Calculated properties

crystal; space group; theory; calculated density [g/cc]; average nearest-neighbor distance [Å]; length of lattice vector a [Å]; unit cell dimension b [Å]; c lattice constant [Å]; mean separation ⟨d⟩ between cadmium and its 4 closest neighbors [Å]
Cd2Zn2STe3; #35; HSE06; 5.425; 2.559; 8.664; 8.744; 6.225; 2.756